Computed values

HSE gives a (110) slab of Y4Mg5Ca (P4/mmm) (film 10.7 angstroms in thickness) a density of states within about 0.2 eV of the Fermi level of 0.846 states/eV per atom.